Crystal, System, Theory, Remark, TS energy relative to separated reactants [eV]
"disordered RuO2 layer on Ru(0001), with 3.8 OH per nm² (a model of ruthenium's native oxide)", "reaction O-H* + RuO4 → O* and (RuO4·H)*, 1.57 nm² cell", optB88-vdW//r2SCAN+rVV10, r2SCAN+rVV10 missed its lab check on barriers; its electronic state is in doubt; one patch of a glass that a learned potential made; other bonds change too, -0.89